DFT results

Sc8CN3 in R-3m, no. 166 by r²SCAN → formation energy per atom -1.22 eV atom⁻¹
OsCa2Si2 in C2/m, no. 12 by r²SCAN → formation energy per atom -0.55 eV atom⁻¹
Ga2MgS4 in Imma, no. 74 by r²SCAN → formation energy per atom -0.99 eV atom⁻¹
LiTaO2 in P63/mmc by r²SCAN → formation energy per atom -2.59 eV atom⁻¹